First-principles data

Crystal; Symmetry; Theory; Result
Sc3SnO; Pm-3m; DFT (PBEsol); D(E) averaged from about 0.4 eV below to about 0.4 eV above EF 0.939 states/eV per atom
Ba3NiO4; R-3c, No. 167; r²SCAN+rVV10; highest spin moment of any atom 1.372 μ_B